{"compound": "polar orthorhombic HfO2 whose cation sites are 12.5% La and 6.25% Si, with 3.12% of the O sites vacant to compensate", "system": "stress-free, one Hf26La4Si2O62 SQS, monodomain, 1 = long axis, 3 = polarization direction with fluorite as the nonpolar reference", "method": "r2SCAN", "remark": "not checked against measurements", "piezoelectric constant d33 [pm/V]": -1.5, "piezoelectric constant d31 [pm/V]": -3.3, "piezoelectric constant d32 [pm/V]": 0.6, "piezoelectric constant d15 [pm/V]": 9.8, "piezoelectric constant d24 [pm/V]": 34.4, "piezoelectric constant d33,f of a clamped film (along c) [pm/V]": -2.18}
{"compound": "wurtzite ZnS containing 16.7 at.% cadmium relative to total cations", "system": "zero stress, one Zn40Cd8S48 special quasirandom structure (SQS), single-domain", "method": "r2SCAN", "remark": "not checked against measurements", "piezoelectric constant d33 [pm/V]": 2.8, "piezoelectric constant d31 [pm/V]": -1.7, "piezoelectric constant d15 [pm/V]": -4.8, "piezoelectric constant d33,f of a clamped film (along c) [pm/V]": 1.64}
{"compound": "Pca2₁ HfO2 with Sc on 6.25% and P on 6.25% of the cation sites", "system": "stress-free, one Hf28Sc2P2O64 SQS, monodomain, 1 = long axis, 3 = polarization direction with fluorite as the nonpolar reference", "method": "r2SCAN", "remark": "not checked against measurements; uncertain, as one strain is very soft", "piezoelectric constant d33 [pm/V]": -1.6, "piezoelectric constant d31 [pm/V]": -5.8, "piezoelectric constant d32 [pm/V]": -2.8, "piezoelectric constant d15 [pm/V]": -12.0, "piezoelectric constant d24 [pm/V]": 8.7}
{"compound": "Pca2₁ HfO2 with Y on 6.25% and P on 6.25% of the cation sites", "system": "stress-free, one Hf28Y2P2O64 SQS, monodomain, 1 = long axis, 3 = polarization direction with fluorite as the nonpolar reference", "method": "r2SCAN", "remark": "not checked against measurements", "piezoelectric constant d33 [pm/V]": -2.7, "piezoelectric constant d31 [pm/V]": -2.6, "piezoelectric constant d32 [pm/V]": -2.9, "piezoelectric constant d15 [pm/V]": -0.8, "piezoelectric constant d24 [pm/V]": 4.2, "piezoelectric constant d33,f of a clamped film (along c) [pm/V]": -4.51}
{"compound": "polar orthorhombic (Pca21) HfO2 with Mg on 6.25% of the cation sites and Nb on 12.5% of the cation sites", "system": "stress-free, one quasi-random Hf26Nb4Mg2O64 cell, single domain, axis 1 the long one and 3 along the polarization as counted from fluorite", "method": "HSE06", "remark": "not checked against measurements", "piezoelectric constant d33 [pm/V]": -1.7, "piezoelectric constant d31 [pm/V]": -8.4, "piezoelectric constant d32 [pm/V]": -1.4, "piezoelectric constant d15 [pm/V]": -5.7, "piezoelectric constant d24 [pm/V]": 6.2, "piezoelectric constant d33,f of a clamped film (along c) [pm/V]": -3.79}
{"compound": "polar orthorhombic (Pca21) ZrO2 with La on 6.25% of the cation sites and Cl on 3.12% of the anion sites", "system": "stress-free, one quasi-random Zr30La2O62Cl2 cell, single domain, axis 1 the long one and 3 along the polarization as counted from fluorite", "method": "HSE06", "remark": "not checked against measurements", "piezoelectric constant d33 [pm/V]": -3.0, "piezoelectric constant d31 [pm/V]": -5.8, "piezoelectric constant d32 [pm/V]": -2.4, "piezoelectric constant d15 [pm/V]": -4.9, "piezoelectric constant d24 [pm/V]": 7.1, "piezoelectric constant d33,f of a clamped film (along c) [pm/V]": -5.11}
{"compound": "wurtzite-type GaN with beryllium substituted on 12.5% and germanium on 12.5% of the cation sites", "system": "zero stress, one Ga36Be6Ge6N48 special quasirandom structure (SQS), single-domain", "method": "PBEsol", "remark": "the same calculation in r2SCAN+rVV10 missed its lab check", "piezoelectric constant d33 [pm/V]": 2.2, "piezoelectric constant d31 [pm/V]": -1.2, "piezoelectric constant d15 [pm/V]": -2.6, "piezoelectric constant d33,f of a clamped film (along c) [pm/V]": 1.66}
{"compound": "polar orthorhombic (Pca21) Hf0.5Zr0.5O2 with Y on 3.12% of the cation sites and P on 3.12% of the cation sites", "system": "stress-free, one quasi-random Hf15Zr15YPO64 cell, single domain, axis 1 the long one and 3 along the polarization as counted from fluorite", "method": "r2SCAN", "remark": "not checked against measurements", "piezoelectric constant d33 [pm/V]": -1.3, "piezoelectric constant d31 [pm/V]": -4.6, "piezoelectric constant d32 [pm/V]": -2.4, "piezoelectric constant d15 [pm/V]": -3.3, "piezoelectric constant d24 [pm/V]": 7.8, "piezoelectric constant d33,f of a clamped film (along c) [pm/V]": -3.44}
{"compound": "polar orthorhombic (Pca21) Hf0.5Zr0.5O2 with Si on 6.25% of the cation sites and Ce on 6.25% of the cation sites", "system": "stress-free, one quasi-random Hf14Zr14Si2Ce2O64 cell, single domain, axis 1 the long one and 3 along the polarization as counted from fluorite", "method": "r2SCAN+rVV10", "remark": "not checked against measurements", "piezoelectric constant d33 [pm/V]": -4.5, "piezoelectric constant d31 [pm/V]": -2.4, "piezoelectric constant d32 [pm/V]": -4.1, "piezoelectric constant d15 [pm/V]": -3.7, "piezoelectric constant d24 [pm/V]": 10.9, "piezoelectric constant d33,f of a clamped film (along c) [pm/V]": -6.55}
{"compound": "polar orthorhombic Hf0.75Zr0.25O2 (space group 29) with a cation-site Ge fraction of 6.25%", "system": "stress-free, one Hf23Zr7Ge2O64 SQS, monodomain, 1 = long axis, 3 = polarization direction with fluorite as the nonpolar reference", "method": "HSE06", "remark": "not checked against measurements; uncertain, as one strain is very soft", "piezoelectric constant d33 [pm/V]": -2.8, "piezoelectric constant d31 [pm/V]": -11.1, "piezoelectric constant d32 [pm/V]": -0.5, "piezoelectric constant d15 [pm/V]": -13.5, "piezoelectric constant d24 [pm/V]": 7.4}
{"compound": "wurtzite-type GaN with zinc substituted on 25% and germanium on 25% of the cation sites", "system": "zero stress, one Ga24Zn12Ge12N48 special quasirandom structure (SQS), single-domain", "method": "r2SCAN", "remark": "the same calculation in r2SCAN+rVV10 missed its lab check", "piezoelectric constant d33 [pm/V]": 2.3, "piezoelectric constant d31 [pm/V]": -1.2, "piezoelectric constant d15 [pm/V]": -2.9, "piezoelectric constant d33,f of a clamped film (along c) [pm/V]": 1.69}